r²SCAN+SOC predicts that substitutional Nb on the Ta site (Nb_Ta) in tetragonal La2TaIr3Si4 (P-4m2) (substitution level 1/4) (remark: doubtful: it includes the strain energy of another functional's geometry) has a substitutional energy of -0.09 eV.
r²SCAN predicts that orthorhombic Cr5MnRh6 (Cmmm) (remark: not the ground state) has a computed energy band gap of 0.00 eV.